Q: What does HSE06 give for interstitial La in monoclinic ZrO2 (space group P21/c) (in the lowest form on its migration path) (remark: a rival form or path lies close; not checked against measurements)?
A: The relaxation volume (charge +3, Fermi level at the valence band top) is 32.9 Å³ and the relaxation volume (charge +3, Fermi level at the conduction band bottom) is 31.2 Å³.

Task: estimate the r²SCAN+rVV10//rev-vdW-DF2 result for surface-bound SiH<sub>2</sub>I on IrSi (011) in the b < a < c axis setting, Si-terminated (remark: the same calculation in rev-vdW-DF2 missed its lab check; some starts fell apart, so it may be short-lived).
Answer: formation energy (against SiH4(g), HI(g) and H2(g)) -2.89 eV

Q: What does r²SCAN-D4//ωB97X-D3(BJ) give for the gas-phase dissociative electron attachment e⁻ + PtS → Pt⁻ + S (remark: not checked against measurements; includes a large, rough spin-orbit shift)?
A: The thermochemical threshold energy at 0 K is 2.42 eV.

Task: estimate the r²SCAN with semicore states result for an O atom (bonded to 3 In and 1 Ga at 2.12 to 2.22 Å) in amorphous InGaO_x (In/Ga = 1/1) (defect-free, quenched sample 2) (remark: such values missed their lab check; a learned potential made the glass).
Answer: quadrupole coupling C_Q of ¹⁷O 3.08 MHz

Q: What does r²SCAN give for technetium incorporated on the hafnium sublattice in monoclinic HfO₂ (μ_tot(q = 0) = 3 μB, μ_tot(q = -1) = 2 μB)?
A: The mass-weighted displacement ΔQ between the charge states (0/-1) is 1.42 amu^½ Å and the largest displacement of an atom between the charge states (0/-1) is 0.13 Å.

Task: estimate the r²SCAN+rVV10 result for wz-AlN with a cation-site La concentration of 8.33% (stress-free, one quasi-random Al44La4N48 cell, uniform polarization reversal through the layered hexagonal structure).
Answer: volume per cation site (at the transition state) 21.25 Å³, c/a ratio (at the transition state) 1.287 and calculated band gap (at the transition state) 2.87 eV

Q: What does RPBE//r²SCAN+rVV10 give for the reaction O-SiHCl2* + H2O → O-SiHCl(OH)* + HCl (co-reactant's ligand exchange; following O-H* + SiHCl3 → O-SiHCl2* + HCl; the grafted Si is bonded to one O of the surface) on amorphous SiO<sub>2</sub> with 4.1×10¹⁴ OH/cm² (1.45 nm² cell) (remark: r2SCAN+rVV10 missed its lab check on barriers; one patch of a glass that a learned potential made)?
A: The activation barrier (from the adsorbed state) is 0.58 eV, the transition-state energy (relative to the separated reactants) is 0.42 eV, the reverse barrier (from the adsorbed products) is 0.70 eV and the overall barrier (largest rise from any state to a later one, desorption included) is 0.79 eV.

Task: estimate the r²SCAN+rVV10 result for hydroxylated anatase TiO2(001), with 4.7 terminal OH per nm², after replacing 3.1 OH per nm² by F (1.28 nm² cell) (remark: a rebuilt layer, which a real surface needn't reach).
Answer: mean Bader charge before the modification (surface Ti bonded to 1 F of the added atoms) 2.31 e, mean Bader charge after the modification (surface Ti bonded to 1 F of the added atoms) 2.35 e, mean length of the intact back bonds to O before the modification (surface Ti bonded to 1 F of the added atoms) 1.944 Å and mean length of the intact back bonds to O after the modification (surface Ti bonded to 1 F of the added atoms) 1.945 Å

Q: What does PBEsol give for rutile-structured TiO<sub>2</sub> with Ti-site co-substitution of 1 Mg and 2 Ta per 8-f.u. supercell (lowest arrangement found, stress-free, space group Imm2, the ideal rutile cell's axes a ≤ b, single domain at 0 K and fixed strain) (remark: the same calculation in r2SCAN+rVV10 missed its lab check; a very soft mode makes the permittivity uncertain along one axis; functionals disagree on how polar it is; the cell is polar, so this may be a frozen ferroelectric's response; undoped rutile TiO2 comes out much too soft)?
A: The mean static permittivity is 149, the static permittivity along a is 111, the static permittivity along b is 111 and the static permittivity along c is 225.

Q: What does r²SCAN + harmonic transition-state theory give for near-interface V_O, a-Al<sub>2</sub>O<sub>3</sub> on bixbyite In<sub>2</sub>O<sub>3</sub>(001) (4.8 Å into the bixbyite In2O3 from interface 2, total charge +1, reaction: H in the O vacancy → the vacancy + H on a nearby anion) (remark: one path at one site in one model; only H's modes are counted; no tunnelling; not checked against measurements)?
A: The kinetic isotope effect on the forward rate, hydrogen over deuterium (at 125 °C) is 1.4, the kinetic isotope effect on the forward rate, hydrogen over deuterium (at 400 °C) is 1.4, the kinetic isotope effect on the reverse rate, hydrogen over deuterium (at 125 °C) is 4.2 and the kinetic isotope effect on the reverse rate, hydrogen over deuterium (at 400 °C) is 2.5.

Q: What does r²SCAN-D4/SMD//B3LYP-D4 with no outer waters give for the aqueous conversion of [Bi(C3H4N2)(OH)(H2O)4]²⁺ (pentagonal pyramidal, singlet, ligand bound by 1 ring N, protonated at ring N) to [Bi(C3H4N2)(OH)(H2O)5]²⁺ (pentagonal bipyramidal, singlet, ligand bound by 1 ring N, protonated at ring N) (balanced by liquid water; ligand, in any protonation state: pyrazole) (remark: not checked against measurements)?
A: The standard Gibbs energy change at 25 °C is 2.6 kJ/mol.

Q: What does ωB97X-D3(BJ) give for the formation of SiCl<sub>3</sub> and NH<sub>3</sub> from SiHCl<sub>3</sub> and NH<sub>2</sub> via gas-phase abstraction?
A: The reaction entropy at 298 K and 1 bar is 3.4 J/(mol K) and the zero-point contribution to the reaction enthalpy is 15.7 kJ/mol.